Calculated properties

Formula  Space group  Theory  Result
Cu3Co(PO4)4  Pm, No. 6  r2SCAN+U  ΔE_hull 87 meV per atom; D_calc 3.55 g/cm³
Ag2CdSiTe2Se2  C2  r2SCAN+rVV10  elastic constant C46 -0.8 GPa
VAu7  Fm-3m  r²SCAN  N(EF) including spin-orbit coupling 0.46 per eV per atom
Pd2Pt4Sb  P1, No. 1  r²SCAN  D(EF) 0.80 per eV per atom
Ra2AmSbO6  R-3m, No. 166  r²SCAN  ΔE_hull 0.0 meV per atom; atomisation energy per atom 5.16 eV/atom; D_calc 9.36 g/cm³; energy of formation including the spin-orbit interaction -2.691 eV/atom
K2NbSi6O15  P-1, No. 2  r²SCAN  Curie–Weiss θ -0.62 K
Ti5VS10  P-1, No. 2  r²SCAN  volume per atom 19 Å³/atom
Rh2Al  Pnma, No. 62  r²SCAN  orbital-resolved DOS at EF for Rh 4d (eV⁻¹ per Rh atom) 0.73; orbital-resolved DOS at EF for Al 3p (eV⁻¹ per Al atom) 0.12
LaGdV2O8  I-4m2  r²SCAN  Gd 4f orbital occupancy per atom 7.1; mean energy of the filled gadolinium 4f states measured from the valence band edge -2.19 eV; V 3d orbital occupancy per atom 2.9; mean energy of the filled vanadium 3d states measured from the valence band edge -2.85 eV; O 2p orbital occupancy per atom 4.8; mean energy of the filled oxygen 2p states measured from the valence band edge -1.80 eV
rhombohedral perovskite PrNiO3  -  r2SCAN+U  ħω_p 2.80 eV; root mean square (RMS) electron velocity on the Fermi surface 5.12 ×10⁵ m/s; ρ0λ product 35.2 ×10⁻¹⁶ Ω m²; lowest free-carrier plasma energy 2.78 eV; plasma frequency along the direction where it is highest 2.85 eV; electrical resistivity times electron mean free path (ρ·λ) for transport along the best axis 35.0 ×10⁻¹⁶ Ω m²
ordered ScTe0.5Se0.5  P-6m2, No. 187  HSE06  calculated bandgap 0.0 eV
VMnFeAl  F-43m, No. 216  r²SCAN  logarithmic derivative of the magnetic moment with respect to volume 1.17; inverse volume compressibility 114 GPa